Calculated properties

| formula | case | theory | remark | summed IR stretch intensity (after the step, E ⊥ surface) [km/mol] |
|---|---|---|---|---|
| α-cristobalite SiO2(101) with a single-silanol density of 4.9 nm⁻² | those unreacted O-H bonds that were held in place (3 per cell) around the step O-HfCl3* + O → O-HfOCl2* + Cl (earlier: HfCl4 binds at O-H and loses Cl as HCl), slab model with a cell area of 1.6 nm² | finite-field PBEsol | not checked against measurements; the product may have lower forms; each bond is taken as a local mode | 175 |